Computed values

a-SiO2 (4.1 OH/nm²), N atom (in C11H24N3Zr; bonded to H, 2 C and Zr; donating an H bond to O) of reacted ZrCp(NMe2)3 (turned into C11H24N3Zr (with H from the slab, on O)), 0.69 nm⁻² coverage
functional: HSE06 ΔSCF on r²SCAN+rVV10 geometries
remark: not checked against measurements; one small patch, and a learned potential made the glass; the surface is metastable, as it has a lower form; other products may be lower
ΔE_B(N 1s) vs. gas-phase CpZr[N(CH3)2]3 (N bonded to 2 C and Zr): 1.92 eV